First-principles data

Compound & Space group & Method & Volume [Å³/atom] \\
\hline
PdTeSe & Pmn2₁ & SG4 & 22.2 \\
YZn2AlGa & F222 & HSE12 & 18.3 \\